First-principles data

PdRh$_9$Nb$_2$ (space group P4/mmm, tetragonal) | r²SCAN | small-sphere absorption in water over the 400–700 nm range 7.6 μm²/μm³ | small-sphere absorption in water over the 700–1350 nm range 2.8 μm²/μm³